An O atom (bonded to 2 In and 2 Zn at 1.96 to 2.20 Å) in amorphous InGaZnO4 (cooled at 270 K/ps) (defect-free, quenched sample 6) was studied in LAK on r2SCAN geometries (remark: such values missed their lab check; a learned potential made the glass), where its ¹⁷O quadrupole coupling constant (C_Q) equals 3.22 MHz.